Calculated properties

r²SCAN run on Ga4AlInN6 (Cmmm), -0.8% uniaxial strain along [001] (remark: without LO-TO splitting) finished: maximum zone-center phonon frequency (no LO-TO splitting) = 726 cm-1